crystal & space group & system & functional & result \\
\hline
MoBa2O4 & I4/mmm, tetragonal & - & r2SCAN meta-GGA & net magnetization 0.00 μB/atom \\
iron tetrafluoride & C2/c, monoclinic & temperature: 300 & Boltzmann equation in r2SCAN+U & mean phonon Γ/ω at 300 K (r2SCAN+U BTE) 4.82 %; relative contribution of phonon coherences to the lattice thermal conductivity at 300 K (BTE, r2SCAN+U) 42.63 % \\
InPtTiLi & F-43m, cubic & temperature: 600, bands: hse06, carriers: holes, doping: 19 & AMSET without the carriers' screening of phonons (r2SCAN's bands fitted to HSE06's, with spin-orbit coupling) & Seebeck coefficient calculated with AMSET at 600 K and a hole concentration of 10¹⁹ cm⁻³ 630 μV K⁻¹; (S²σ)_max for hole doping (AMSET, T = 600 K) 101.0 μW/(cm K²); AMSET best-axis power factor S²σ at optimal hole doping at 600 K 101.0 μW/(cm K²); ratio of the maximum p-type power factor along the best axis to the worst-axis power factor at the same carrier concentration (AMSET, 600 K) 1.0; ZT_max (p-type, T = 600 K, κ_ph assumed) 2.62 \\
Cd6TeO6F6 & R-3, rhombohedral & - & r2SCAN meta-GGA & bulk modulus B 120 GPa \\
Ni2Fe(103) surface & I4/mmm, tetragonal & - & r2SCAN meta-GGA & workfunction 4.91 eV \\
NbAlNa2O5 & Cc, monoclinic & - & r2SCAN meta-GGA & rigidity modulus 58 GPa; modulus of elasticity 147 GPa \\
Co2Ba3F12 & Pn-3m, cubic & - & r2SCAN+rVV10 & ΔH_f -3.32 eV/atom \\
AlHgRbSe3(110) surface & P2_1/c, monoclinic & - & r2SCAN meta-GGA & ionization potential (IP) 4.99 eV \\
Ti8Sr8N15 & P-4m2, tetragonal & - & r2SCAN meta-GGA & rigidity modulus 56 GPa; modulus of elasticity 145 GPa \\
TiPb4Ge3O12 & R-3m, rhombohedral & - & r2SCAN meta-GGA & ΔH_f -1.75 eV/atom \\
Ti7La4Pb4O24 & P-43m, cubic & - & r2SCANh & mean atomic volume 12.4 Å³/atom \\
RuNOF3 & Aea2, orthorhombic & - & optB86b-vdW & net magnetization 0.00 μB/atom \\